Calculated properties

baddeleyite (zirconium oxide), carbon dopant on an oxygen site adjacent to a niobium dopant on a zirconium site (C_O–Nb_Zr), charge -2, spin 1/2, on the O site with 4 Zr at a mean 2.21 Å, about C1 symmetry, nucleus: Zr with 7 O at 2.06 to 2.27 Å, 3.46 Å from the atom with the most spin
functional: HSE06 hybrid DFT
remark: not checked against measurements
quadrupole coupling eQVzz/h of ⁹¹Zr: -21.3 MHz
field-gradient asymmetry η: 0.02

HfZrO4 [Pc], Al on Zr's site next to interstitial H, polar orthorhombic phase, Hf and Zr in alternate (001) planes, charge +1, spin 1/2, about C1 symmetry, nucleus: Zr with 7 O at 2.04 to 2.25 Å, 2.04 Å from the atom with the most spin
functional: PBEsol on HSE06 geometries
remark: a lower, rearranged state exists
quadrupole coupling eQVzz/h of ⁹¹Zr: 32.7 MHz
net spin on the atom (in its Voronoi cell): -0.012 electrons